1. FeZn [#123]: r²SCAN V/N 12.5 A^3/atom
2. inverse spinel NiFe2O4 [#74], start: r²SCAN: DFT (r²SCAN) band gap of the r2SCAN starting point for G0W0 0.73 eV